First-principles data

## YMn2B2 [I4/mmm]
DFT-PBE results
average volume per atom: 12.1 Å3/atom

## Pd5PtBi4 [Pmm2]
DFT (r2SCAN) results
average volume per atom: 20.4 Å3/atom

## PaPtGe [Imm2]
DFT (r2SCAN) results
average volume per atom: 19.8 Å3/atom

## CsGdHgS3 [Cmcm]
r2SCAN+rVV10 results
average volume per atom: 28.4 Å3/atom